Simulation summary

Compound & Case & Method & Remark & Result \\
\hline
OH-terminated amorphous InGaZnO$_{4}$ (6.9 OH nm⁻²) & surface O atom (bonded to 2 H and Zn; donating an H bond to Cl, donating an H bond to O; 0.2 Å below the adsorbate-free surface's top heavy atom) beside reacted HCl (split into Cl (on In) and H (on O)), 0.86 nm⁻² coverage & r2SCAN+rVV10 & one small patch, and a learned potential made the glass; the surface is metastable, as it has a lower form; other products may be lower & O–H bond length 0.98 angstrom; O–Zn bond length 2.20 angstrom; donated H-bond length (H···O) 1.73 angstrom; donated H-bond length (H···Cl) 2.07 angstrom \\
metathesis reaction TiBr$_{4}$(g) + SiH$_{3}$N(CH$_{3}$)$_{2}$(g) → Ti(N(CH$_{3}$)$_{2}$)Br$_{3}$(g) + SiH$_{3}$Br(g) & - & transition-state theory with Eckart tunneling on PW6B95-D3(BJ)//ωB97X-D3(BJ) & not checked against measurements & log₁₀[k$_{∞}$(100 °C)/(cm³ molec⁻¹ s⁻¹)] -21.2; log₁₀[k$_{∞}$(200 °C)/(cm³ molec⁻¹ s⁻¹)] -20.0; log₁₀[k$_{∞}$(300 °C)/(cm³ molec⁻¹ s⁻¹)] -19.2; log₁₀[k$_{∞}$(400 °C)/(cm³ molec⁻¹ s⁻¹)] -18.6 \\